DFT results

## Cs3CoO4 (I-42m)
r2SCAN+U results
V/N: 23.4 A^3/atom

## Nb5CoRh2 (P-4m2)
DFT-PBE results
V/N: 16.3 A^3/atom

## dichromium pentoxide (Pmmn)
r2SCAN+rVV10 results
V/N: 12.6 A^3/atom

## GdCr₂Si₂ (I4/mmm)
DFT-r2SCAN results
V/N: 17.2 A^3/atom